Task: estimate the r2SCAN+rVV10 result for an orthorhombic (Pca2_1) Hf0.5Zr0.5O2(111) ferroelectric capacitor with Ru(0001) electrodes at zero bias (6 cation planes thick, ordered alloy, hcp Ru strained to fit the film, abrupt single-domain model, polarization counted from cubic fluorite, with 1/2 O removed and 1/2 F added for each outermost cation at its top interface, polarized toward the top interface, at the interface that the polarization points toward) (remark: not checked against measurements).
Answer: greatest height of the film's O beyond its outermost cations 0.73 Å